formula	method	remark	effective gate work function φ$_{m}$,eff [eV]
a-Al$_{2}$O$_{3}$ with a Re metal gate	r2SCAN meta-GGA	a learned potential made the glass; this method failed a lab check: effective work function on HfO₂	4.35
Pt3Be on amorphous HfSiO4	r2SCAN meta-GGA	a learned potential made the glass; this method failed a lab check: effective work function on HfO₂	5.23